1. Ar solute at the Σ13 (510)/[001] symmetrical tilt grain boundary of bcc Mo, substituting on the most compressed Mo site, one solute atom per 0.76 nm²: DFT (r2SCAN) (remark: this method missed its lab check) dopant or impurity segregation energy, bulk Mo substitutional site as zero (negative if trapped) -0.46 eV